Computed values

crystal, system, functional, remark, result
WSe2-MoSe2-WSe2 sandwich structure with AbA-CaC-AbA stacking order, "site order bottom to top, uppercase = anion, coherently strained layers", optB86b-vdW, not checked against measurements, lattice constant a 3.295 Å; interlayer binding energy per unit area per interface 24.82 meV/Å²; electrostatic potential offset between vacuum plateaus (top minus bottom) 0.0 mV; vertical 2D polarization (up is positive) 0.000 pC/m
parallel-aligned WS2 bilayer undergoing in-plane interlayer translation from AbA BcB to AbA CaC registry, "P = 0.5 GPa along the layer normal, ABC notation starting at the bottom, uppercase for anion sites", DFT (LDA), not checked against measurements, lattice constant (fixed at the monolayer value) 3.131 Å; change in the electrostatic potential step (top vacuum minus bottom vacuum) 180.0 mV; switchable 2D sheet polarization (half the size of the change in dipole per area normal to the plane) 0.797 pC/m; sliding energy barrier 21.31 meV per unit cell; interlayer slip barrier per unit interface area 2.510 meV/Å²; ideal interlayer shear strength 711 MPa
3-layer stack of BN in Ab Bc Ca stacking, "stacking sequence read from the bottom up, capital letters denote anions", DFT (LDA), not checked against measurements, lattice constant (fixed at the monolayer value) 2.489 Å; electrostatic potential offset between vacuum plateaus (top minus bottom) 299.0 mV; vertical 2D polarization (up is positive) 2.647 pC/m
180°-twisted (antiparallel) SnSe2 bilayer whose stacking slides from AbC AcB to AbC BaC, "P = 1 GPa along the layer normal, ABC notation starting at the bottom, uppercase for anion sites", rev-vdW-DF2, not checked against measurements, lattice constant (fixed at the monolayer value) 3.838 Å; change in the electrostatic potential step (top vacuum minus bottom vacuum) -78.2 mV; switchable 2D sheet polarization (half the size of the change in dipole per area normal to the plane) 0.346 pC/m; C11 component of the monolayer's 2D stiffness tensor 62.0 N/m; C12 component of the monolayer's 2D stiffness tensor 14.7 N/m
AbA BcB AbA polytype of 3-layer MoSe2, "stacking sequence read from the bottom up, capital letters denote anions", optB86b-vdW, not checked against measurements, lattice constant (fixed at the monolayer value) 3.291 Å; interlayer binding energy per unit area per interface 24.95 meV/Å²; electrostatic potential offset between vacuum plateaus (top minus bottom) 0.0 mV; vertical 2D polarization (up is positive) 0.000 pC/m
4-layer MoS2 nanosheet with mixed stacking (AbA BcB CbC BaB), "stacking sequence read from the bottom up, capital letters denote anions", DFT (LDA), not checked against measurements, lattice constant (fixed at the monolayer value) 3.120 Å; electrostatic potential offset between vacuum plateaus (top minus bottom) -167.3 mV; vertical 2D polarization (up is positive) -1.481 pC/m
a 4-layer stack of WSi2N4 in AbBcBbA BcCaCcB CaAbAaC AbBcBbA stacking, "sites lettered from the bottom, anions in capitals", optB86b-vdW, not checked against measurements, lattice constant (fixed at the monolayer value) 2.908 Å; interlayer binding energy per unit area per interface 27.57 meV/Å²; electrostatic potential offset between vacuum plateaus (top minus bottom) 424.8 mV; vertical 2D polarization (up is positive) 3.761 pC/m
bilayer of MoSSe (Se-Mo-S from the bottom) on MoSe2 sliding from AbA BaB to AbA CbC stacking, "site order bottom to top, uppercase = anion, coherently strained layers", optB86b-vdW, not checked against measurements, lattice constant a 3.257 Å; change in the electrostatic potential step (top vacuum minus bottom vacuum) 8.3 mV; switchable 2D sheet polarization (half the size of the change in dipole per area normal to the plane) 0.037 pC/m